First-principles data

According to r²SCAN, an O vacancy with added F near the interface of SiO2 on Si(001) (model 3) (0.3 Å into the Si from interface 1) (remark: one site in one model; not checked against measurements) has a binding energy (positive = bound) relative to interstitial F located 8.1 Å into the Si, with the Fermi level at the Si valence band maximum of 1.84 eV, an energy gained on trapping F from an interstitial site 8.1 Å deep in the Si with EF at Si midgap of 1.84 eV and an Eb (relative to F_i at 8.1 Å depth in Si, EF = EC of Si, positive if bound) of 1.80 eV.